Calculated properties

β-Si3N4, Sn(Si), charge -2, Sn relaxed off the site, like an interstitial beside a vacancy, no free-carrier scattering, 1e20 defects/cm³, averaged over directions; PBEsol (partly with r²SCAN force constants) + T-matrix and Boltzmann transport (remark: the same calculation in r2SCAN missed its lab check on dopants that give free carriers; the defect's scattering is probably a little low; this method makes the pure crystal's conductivity far too high); phonon thermal conductivity at 300 K with defect-induced force-constant changes but no mass difference 74.7 W/mK
zinc indium gallium oxide ZnInGaO4 [R3m, No. 160], Ge(Zn), ordered model, charge +2, no free-carrier scattering, 1e20 defects/cm³, averaged over directions; PBEsol (partly with r²SCAN force constants) + T-matrix and Boltzmann transport (remark: the same calculation in r2SCAN missed its lab check on dopants that give free carriers; the real, disordered material conducts heat much less well); phonon thermal conductivity at 300 K with the defect's mass mismatch but unchanged force constants 23.2 W/mK
aluminum arsenide AlAs, O(As), charge +1, O relaxed off the site, no free-carrier scattering, 1e20 defects/cm³; HSE06 (partly with r²SCAN force constants) + T-matrix and Boltzmann transport (remark: the same calculation in r2SCAN missed its lab check on dopants that give free carriers; the defect's scattering is probably a little low); phonon thermal conductivity at 300 K with defect-induced force-constant changes but no mass difference 32.3 W/mK
aluminum nitride AlN, Si(i), charge +4, no free-carrier scattering, averaged over directions; r²SCAN + T-matrix and Boltzmann transport (remark: this method missed its lab check on dopants that give free carriers; the defect's scattering is probably a little low; rough, as an atom is too loosely held to be harmonic); κ_lat(300 K) at a defect concentration of 1×10¹⁷ cm⁻³ 343 W/mK; κ_L at 300 K with 1 × 10¹⁸ defects/cm³ 329 W/mK; lattice thermal conductivity at 300 K for a defect concentration of 1 × 10¹⁹ cm⁻³ 256 W/mK; κ_latt(300 K) at a defect concentration of 1×10²⁰ cm⁻³ 107 W/mK; phononic thermal conductivity at 300 K with 1 × 10²¹ defects per cubic centimetre 30.4 W/mK
beta-SiC, N(i), neutral, 1 unpaired electron; PBEsol (partly with r²SCAN force constants) + T-matrix and Boltzmann transport (remark: the same calculation in r2SCAN missed its lab check; leaves out scattering by the defect's spin or reorientation; may not be converged in the phonon mesh; from a small supercell, whose images affect the defect strongly; rough, as its distortion may be an artifact of one k-point); κ_lat(300 K) at a defect concentration of 1×10¹⁷ cm⁻³ 480 W/mK; κ_L at 300 K with 1 × 10¹⁸ defects/cm³ 460 W/mK; lattice thermal conductivity at 300 K for a defect concentration of 1 × 10¹⁹ cm⁻³ 365 W/mK; κ_latt(300 K) at a defect concentration of 1×10²⁰ cm⁻³ 197 W/mK; phononic thermal conductivity at 300 K with 1 × 10²¹ defects per cubic centimetre 73.6 W/mK
α-Ga2O3 [R-3c], B on Ga's site, neutral, B relaxed off the site, averaged over directions; r²SCAN + T-matrix and Boltzmann transport (remark: this method missed its lab check; the change in the bonds probably reaches beyond the atoms calculated); κ_lat(300 K) at a defect concentration of 1×10¹⁷ cm⁻³ 16.3 W/mK; κ_L at 300 K with 1 × 10¹⁸ defects/cm³ 16.3 W/mK; lattice thermal conductivity at 300 K for a defect concentration of 1 × 10¹⁹ cm⁻³ 16.0 W/mK; κ_latt(300 K) at a defect concentration of 1×10²⁰ cm⁻³ 13.8 W/mK; phononic thermal conductivity at 300 K with 1 × 10²¹ defects per cubic centimetre 8.17 W/mK
magnesium oxide MgO, Ge(Mg), charge +2, no free-carrier scattering, 1e20 defects/cm³; r²SCAN + T-matrix and Boltzmann transport (remark: this method missed its lab check on dopants that give free carriers; the defect's scattering is probably a little low); lattice thermal conductivity at 300 K with a boundary scattering length of 20 nm 16.6 W/mK; lattice thermal conductivity at 300 K with a boundary scattering length of 100 nm 25.7 W/mK; lattice thermal conductivity at 300 K with a boundary scattering length of 1000 nm 34.3 W/mK
zinc-blende GeSi [F-43m, No. 216], In(Si), ordered model, charge -1, no free-carrier scattering, 1e20 defects/cm³; HSE06 (partly with r²SCAN force constants) + T-matrix and Boltzmann transport (remark: the same calculation in r2SCAN missed its lab check on dopants that give free carriers; the real, disordered material conducts heat much less well); phonon thermal conductivity at 300 K with the defect's mass mismatch but unchanged force constants 63.1 W/mK; phonon thermal conductivity at 300 K with defect-induced force-constant changes but no mass difference 84.0 W/mK